Calculated properties

Within DFT-PBEsol, GeNa₂S₃SeZn in Cm (remark: doubtful) is found to have a total (electronic + ionic) dielectric constant of 9.6.
Sc2In2AlN5 in R-3m was studied in DFT-r2SCAN, where its volume equals 11.3 A^3/atom.
CrO₇P₂Zn in P1 was studied in SevenNet-l3i5 (machine-learned potential) (remark: without LO-TO splitting), where its highest-frequency Γ mode without LO–TO splitting equals 1125 cm-1.
AsC₂InMo₄ in P6̄m2 was studied in DFT-PBEsol, where its intrinsic resistivity at 300 K equals 48.4 μΩ-cm.
Within optPBE-vdW, CrMoTa₄Ti₄ in P1̄ is found to have a volume of 16.9 A^3/atom.
Ag2Al2STeSe2 in C2 (+1% biaxial strain in the (001) plane) was studied in DFT-PBEsol (remark: without LO-TO splitting), where its highest-frequency Γ mode without LO–TO splitting equals 397 cm-1.
CdMg₃S₈Zn₄ in P3m1 was studied in SCAN+rVV10, where its calculated band gap equals 2.21 eV.
Ti2Pt2Ni2InAl in P-4m2 (at 9 GPa) was studied in DFT-PBEsol (remark: without LO-TO splitting), where its highest-frequency Γ mode without LO–TO splitting equals 357 cm-1.
In₂MoO₈Te in Cmmm was studied in DFT-r2SCAN (remark: doubtful: the gap is so narrow that the bands may be crossed or inverted), where its calculated smallest direct gap equals 0.365 eV.
Within DFT (LDA), AsBi₃Ga₃In in R3m (at the lattice parameters of InGa₃AsSb₃) is found to have an electronic density of states near the Fermi level (within about 0.2 eV) of 0.120 states/eV per atom.
Within PBEsol+DMFT, TaTi2N3 in R32 is found to have a calculated band gap of 0.00 eV.
MgPd₂Y in P4/mmm was studied in DFT-r2SCAN, where its volume equals 18.7 A^3/atom.
AlCo₂Fe in Fm3̄m (-3% biaxial strain parallel to (001)) was studied in EAM (force field), where its E_strain equals 10.83 meV/atom and its mean in-plane stress (negative in compression) equals -4.266 GPa.
As₂SSc₃ in Immm (at 10 GPa) was studied in DFT (LDA), where its electronic density of states near the Fermi level (within about 0.2 eV) equals 0.271 states/eV per atom.
Within DFT-PBEsol, Ca8N4Se in F-43m is found to have a bulk modulus B of 52 GPa.
Fe₂GeMn₄Si in P4̄m2 (at 16 GPa) was studied in DFT (LDA) (remark: doubtful), where its calculated band gap equals 0.00 eV.